Computed values

Calculations on ordered Ba0.5Sr0.5ZrO3 [I-42m, No. 121] with rigid-ion Morse (force field) yield an elastic constant C44 of 77.80 GPa.
Calculations on C2 N3 Nb2 W3 [P3m1, No. 156] with PET-OMat-S (machine-learned potential) yield an elastic constant C44 of 169.5 GPa and a Poisson's ratio (Hill average) of 0.255.
Calculations on ordered W0.5Mo0.5S2 [P-6m2, No. 187] with PBE+D3(BJ) yield an elastic constant C44 of 21.45 GPa and a Poisson's ratio (Hill average) of 0.203.
Calculations on Al1 Ga1 O3 [R3c, No. 161] with MACE-MPA-0 (machine-learned potential) yield an elastic constant C44 of 105.6 GPa, a Poisson's ratio (Hill average) of 0.275, a longitudinal speed of sound in a polycrystal of 8.520 km/s, a transverse speed of sound in a polycrystal of 4.749 km/s and an elastic Debye temperature of 748.2 K.
Calculations on Ag1 Li1 Nb1 O6 Ta1 [R3, No. 146] with GGA-PBEsol yield an elastic constant C44 of 43.41 GPa, a highest zone-centre vibration of the computed cell of 884.4 cm⁻¹, an energy of mixing from Li2TaNbO6 and Ag2TaNbO6 in the R3 structure of 18.02 meV/atom, a Poisson's ratio (Hill average) of 0.305, a longitudinal speed of sound in a polycrystal of 5.217 km/s and a transverse speed of sound in a polycrystal of 2.765 km/s.
With SevenNet-0 (machine-learned potential), we obtain for LuSc3Ga2Al2O12 [R3] an elastic constant C44 of 75.80 GPa and a highest zone-centre vibration of the computed cell of 687.5 cm⁻¹.
Calculations on Al1 As1 In2 P2 [P3m1, No. 156] with PET-OMAD-S+D3(BJ) (machine-learned potential) yield an elastic constant C44 of 26.51 GPa, a Poisson's ratio (Hill average) of 0.312, a Vickers hardness (empirical estimate) of 4.582 GPa, a longitudinal speed of sound in a polycrystal of 4.933 km/s, a transverse speed of sound in a polycrystal of 2.577 km/s and an elastic Debye temperature of 298.2 K.
With SevenNet-l3i5 (machine-learned potential), we obtain for HgZnSeTe [R3m] an elastic constant C44 of 12.73 GPa, a Poisson's ratio (Hill average) of 0.337, a longitudinal speed of sound in a polycrystal of 3.069 km/s, a transverse speed of sound in a polycrystal of 1.522 km/s and an elastic Debye temperature of 163.6 K.
With PET-OMat-S (machine-learned potential), we obtain for Zr2RuFeSe2 [R3m] an elastic constant C44 of 78.00 GPa, a Poisson's ratio (Hill average) of 0.241, a longitudinal speed of sound in a polycrystal of 5.225 km/s, a transverse speed of sound in a polycrystal of 3.053 km/s and an elastic Debye temperature of 385.9 K.
Calculations on Fe1 Ni4 Pt2 [R-3m, No. 166] with EAM (force field) yield an elastic constant C44 of 52.36 GPa.
Calculations on As1 Ga1 In1 N1 [R3m, No. 160] with PET-OMat-S (machine-learned potential) yield an elastic constant C44 of 29.43 GPa.
Calculations on Cs2 O8 Rb1 Ta1 [I-42m, No. 121] with DFT-LDA yield an elastic constant C44 of 10.02 GPa, a highest zone-centre vibration of the computed cell of 920.1 cm⁻¹, an energy of mixing from Rb3TaO8 and Cs3TaO8 in the I-42m structure of 7.755 meV/atom, a Poisson's ratio (Hill average) of 0.354, a longitudinal speed of sound in a polycrystal of 3.229 km/s and a transverse speed of sound in a polycrystal of 1.536 km/s.
Calculations on La2 O6 Sc1 Y1 [R3, No. 146] with SevenNet-l3i5+D3(BJ) (machine-learned potential) yield an elastic constant C44 of 55.41 GPa, a highest zone-centre vibration of the computed cell of 624.1 cm⁻¹, an energy of mixing from Y3ScO6 and La3ScO6 in the R3 structure of -39.78 meV/atom, a Poisson's ratio (Hill average) of 0.297, a longitudinal speed of sound in a polycrystal of 5.868 km/s and a transverse speed of sound in a polycrystal of 3.155 km/s.
With PET-MAD-S 1.6 (machine-learned potential), we obtain for N2 W1 Zr1 [P-6, No. 174] an elastic constant C44 of 170.4 GPa and a Poisson's ratio (Hill average) of 0.273.
With PET-OMat-S (machine-learned potential), we obtain for ordered Ta0.5Nb0.5C [P-6, No. 174] (remark: doubtful: the cell's symmetry or starting geometry may have kept it from a lower structure) an elastic constant C44 of 124.8 GPa and a Poisson's ratio (Hill average) of 0.290.
Calculations on Nb1 O4 Ti1 [P-421m, No. 113] with MACE-MPA-0 (machine-learned potential) yield an elastic constant C44 of 71.96 GPa.
Calculations on ilmenite NiTiO3 with r²SCAN yield an elastic constant C44 of 92.09 GPa, a largest spin moment on one atom of 1.627 μB, a Poisson's ratio (Hill average) of 0.304, a longitudinal speed of sound in a polycrystal of 7.961 km/s, a transverse speed of sound in a polycrystal of 4.221 km/s and an elastic Debye temperature of 651.8 K. In the lab, it shows an ordered moment of 2.2 μB (trigonal, for Ni, 4.2 K).
Calculations on Ge1 Se1 Sn2 Te2 [P3m1, No. 156] with PET-MAD-S 1.6 (machine-learned potential) yield an elastic constant C44 of 26.13 GPa, a Poisson's ratio (Hill average) of 0.230, a longitudinal speed of sound in a polycrystal of 2.947 km/s, a transverse speed of sound in a polycrystal of 1.744 km/s and an elastic Debye temperature of 185.4 K.
Calculations on ZnZrO3 [R3c] with MACE-MPA-0+D3(BJ) (machine-learned potential) yield an elastic constant C44 of 60.93 GPa, a Poisson's ratio (Hill average) of 0.327, a longitudinal speed of sound in a polycrystal of 6.598 km/s, a transverse speed of sound in a polycrystal of 3.344 km/s and an elastic Debye temperature of 487.8 K.
With EAM (force field), we obtain for Fe1 Ni1 Pt1 [P3m1, No. 156] an elastic constant C44 of 44.56 GPa, a Poisson's ratio (Hill average) of 0.372, a longitudinal speed of sound in a polycrystal of 4.065 km/s, a transverse speed of sound in a polycrystal of 1.835 km/s and an elastic Debye temperature of 268.2 K.
With GGA-PBEsol, we obtain for ordered Hg0.5Zn0.5Se [P3m1, No. 156] (remark: doubtful) an elastic constant C44 of 16.69 GPa, a Poisson's ratio (Hill average) of 0.352, a longitudinal speed of sound in a polycrystal of 3.409 km/s, a transverse speed of sound in a polycrystal of 1.627 km/s and an elastic Debye temperature of 184.9 K.
With PET-OMat-S (machine-learned potential), we obtain for As1 In4 N1 P2 [R3m, No. 160] an elastic constant C44 of 26.49 GPa.
Calculations on Al1 In1 S3 [R3c, No. 161] with SevenNet-0 (machine-learned potential) yield an elastic constant C44 of 27.36 GPa, a Poisson's ratio (Hill average) of 0.324, a longitudinal speed of sound in a polycrystal of 5.407 km/s, a transverse speed of sound in a polycrystal of 2.761 km/s and an elastic Debye temperature of 340.3 K.
With MACE-MPA-0 (machine-learned potential), we obtain for C1 In2 La6 O1 [P4/mmm, No. 123] an elastic constant C44 of 31.86 GPa.
Calculations on Bi1 Mg2 Sb1 Yb1 [P3m1, No. 156] with SevenNet-0 (machine-learned potential) yield an elastic constant C44 of 15.88 GPa and a Poisson's ratio (Hill average) of 0.312.
With GGA-PBEsol, we obtain for byströmite (MgSb2O6) an elastic constant C44 of 96.92 GPa, a Poisson's ratio (Hill average) of 0.266, a longitudinal speed of sound in a polycrystal of 7.134 km/s, a transverse speed of sound in a polycrystal of 4.030 km/s and an elastic Debye temperature of 594.2 K.
Calculations on Mg2Zn2SnGe3O12 [R3] with MACE-MPA-0 (machine-learned potential) yield an elastic constant C44 of 47.52 GPa, a highest zone-centre vibration of the computed cell of 650.7 cm⁻¹, an energy of mixing from MgZnSn2O6 and MgZnGe2O6 in the R3 structure of 18.77 meV/atom, a Poisson's ratio (Hill average) of 0.309, a longitudinal speed of sound in a polycrystal of 6.653 km/s and a transverse speed of sound in a polycrystal of 3.495 km/s.
Calculations on Al3 Au1 Co1 [P3m1, No. 156] with PET-OMat-S (machine-learned potential) yield an elastic constant C44 of 72.41 GPa.
With MACE-MPA-0 (machine-learned potential), we obtain for B1 In1 P2 [R3m, No. 160] an elastic constant C44 of 23.90 GPa.
With PET-MAD-S 1.6 (machine-learned potential), we obtain for C2 N1 Ta1 Zr2 [I4/mmm, No. 139] an elastic constant C44 of 122.8 GPa, a Poisson's ratio (Hill average) of 0.223, a longitudinal speed of sound in a polycrystal of 6.787 km/s, a transverse speed of sound in a polycrystal of 4.054 km/s and an elastic Debye temperature of 580.7 K.
Calculations on I2 Sn1 [R-3m, No. 166] with rVV10 yield an elastic constant C44 of 7.16 GPa and a Poisson's ratio (Hill average) of 0.311.
Calculations on ordered InSe0.5S0.5 [P3m1, No. 156] with r2SCAN+D3(BJ)-ATM yield an elastic constant C44 of 8.96 GPa.